First-principles data

tungsten triselenide (Pm-3m)
functional: PBE+D3(BJ)
near-Fermi-level density of states (DOS, window half-width ≈ 0.2 eV): 0.740 states/eV per atom
relative total energy (P-421m phase taken as zero): 183.7 meV per atom

W2CSi (P-6m2)
functional: revPBE
ΔHf: 0.00 eV atom⁻¹

ThSbS (P4/nmm)
functional: GGA-PBEsol
cell volume per atom: 24.1 Å3/atom

MgLiBi (P4/nmm)
functional: PBE+D4
ΔHf: -0.37 eV atom⁻¹

Sb2SSeTe (R3m), -0.75% biaxial strain in the (0001) plane
functional: PBE+D3(BJ)
energy difference ΔE with respect to the unstrained lattice: 0.881 meV per atom
avg. in-plane stress (+ = tension): -0.696 GPa

LiGaAsCl (I212121), +1% biaxial strain in the (010) plane
functional: GGA-PBEsol
calculated minimum vertical band gap: 1.121 eV

manganese disulfide (R-3m)
functional: r²SCAN
magnetic moment: 1.00 μB/atom

Co2Ni3Si10 (Immm), (001)-plane biaxial strain: -2%
functional: PET-OMat-S (machine-learned potential)
energy difference ΔE with respect to the unstrained lattice: 7.864 meV per atom
avg. in-plane stress (+ = tension): -5.190 GPa

Ni3Pd3Sn2 (Pmm2)
functional: r²SCAN
ΔHf: -0.24 eV atom⁻¹

AgCuIn4 (I422)
functional: r²SCAN
remark: doubtful: the k-mesh, or the interpolation on it, may be too coarse
near-Fermi-level density of states (DOS, window half-width ≈ 0.2 eV): 0.362 states/eV per atom

Ru5Ni (P-6m2)
functional: PET-OMat-S (machine-learned potential)
ΔHf: 0.05 eV atom⁻¹

Ba3SrO2I4 (Cm)
functional: HSE06@PBE
calculated band gap: 4.36 eV

TiPtTe4 (P2/m), at 4 GPa
functional: vdW-DF2
near-Fermi-level density of states (DOS, window half-width ≈ 0.2 eV): 0.531 states/eV per atom
spin polarisation near the Fermi level: 23.63 %
max. atomic spin moment ms: 0.200 μ_B

RuAl2 (I4/mmm)
functional: PET-OMat-S (machine-learned potential)
lowest q = 0 optical phonon frequency ν_opt (minus sign if imaginary): 238.1 cm^-1

cubic perovskite cesium cadmium fluoride, -2% [110] uniaxial strain
functional: GGA-PBEsol
energy difference ΔE with respect to the unstrained lattice: 1.589 meV per atom
uniaxial tensile stress (negative in compression): -1.282 GPa

Sb2SeTe2, sheet
functional: GGA-PBE
lattice constant a: 4.232 angstrom
average nearest-neighbor distance: 3.008 angstrom
geometric thickness (center to center of the outermost atoms): 7.095 angstrom